{"compound": "oxygen vacancy in low-density amorphous InGaZnO4 (5.53 g/cm³)", "system": "sample #1, 168 atoms", "method": "r²SCAN", "remark": "a learned potential made the glass; not checked against measurements", "long-range diffusion barrier relative to the most stable site, q = +2 [eV]": 1.43}